- orthorhombic Al3As2Sb (Imm2), tin-for-antimony substitution (SnSb), 1-in-5 replacement: AM05 (remark: doubtful: it includes the strain energy of another functional's geometry) substitution energy E_sub 1.27 eV
- trigonal In2GaAlP4 (P3m1), tin-for-aluminum substitution (SnAl), 1-in-4 replacement: GGA-PBEsol substitution energy E_sub 1.61 eV
- 4H-ZnS (P63mc), In substituting for Zn (site 1 of 2), 1 in 16: LDA (remark: doubtful: it includes the strain energy of another functional's geometry) substitution energy E_sub 2.06 eV
- tetragonal CdHg2ZnTe4 (I-4), indium-for-cadmium substitution (InCd), 1-in-4 replacement: PET-OMAD-S (machine-learned potential) substitution energy E_sub 0.19 eV
- ScAl5N6 (Cm), Si substituting for N (site 5 of 6), 1 in 18: GGA-PBEsol (remark: doubtful) substitution energy E_sub 6.78 eV
- trigonal Mo2SSe2Te (P3m1), bismuth-for-tellurium substitution (BiTe), +1.6% (0001) epitaxial strain, dopant fraction 1/4: LDA substitution energy E_sub 1.28 eV
- monoclinic Mg2CdZnO4 (Cm), lanthanum-for-magnesium substitution (LaMg) (site 2 of 2), 1-in-8 replacement: GGA-PBE substitution energy E_sub -0.67 eV
- Ga6N5P (P3m1), C substituting for N (site 2 of 5), 1 in 15: MACE-MPA-0 (machine-learned potential) substitution energy E_sub 2.24 eV